Computed values

Fe2CoNi in Pmmm, (110) surface, 8.1 Å film | PBEsol | calculated band gap: 0.00 eV
TiZrCoSi2 in F222 | r2SCAN | calculated band gap: 0.00 eV
monoclinic Sr₅Sn₂ in C2/c, (0 0 1) facet, 12.6 Å thick layer | HSE06 | calculated band gap: 0.00 eV
tetragonal Ti₂Nb in I4/mmm, (0 0 1) facet, 4.4 Å thick layer | r²SCAN+SOC | calculated band gap: 0.00 eV [measured: bulk Ti2Nb (phase not stated): band gap 0 eV (a metal, no gap)]
Cd3S2Te in Fdd2, (010) surface, 6.4 Å film | HSE06 | calculated band gap: 2.59 eV
monoclinic Cu₂CdGeTe₄ in C2 | SCAN0 | calculated band gap: 1.07 eV
Sn3Ge2Si in I-4m2, (100) surface, 4.3 Å film, hydrogen-capped | HSE06 | calculated band gap: 2.28 eV
K2CuNbSe4 in Fddd | BEEF-vdW | calculated band gap: 1.72 eV
monoclinic CdC₄N₂H₄Cl₂ in C2/m, (1 0 0) facet, 11.5 Å thick layer | HISS | calculated band gap: 4.28 eV
Si2CGe in C2/m | r2SCAN | calculated band gap: 0.00 eV
rhombohedral Sc₄SbAs₃O₁₂ in R3m | HSE12s | calculated band gap: 5.46 eV
monoclinic Ir₃Se₂Te₄ in C2/m | HSE06 | calculated band gap: 0.00 eV